Task: estimate the r²SCAN result for orthorhombic ZrMoAl (Amm2).
Answer: Drude plasma energy ħΩ_p 2.30 eV, root-mean-square Fermi velocity 2.04 ×10⁵ m/s, resistivity–mean free path product (ρλ) 21.1 ×10⁻¹⁶ Ω m², minimum unscreened plasma frequency 2.20 eV, maximum plasma frequency 2.35 eV and ρ × λ (best axis) 20.3 ×10⁻¹⁶ Ω m²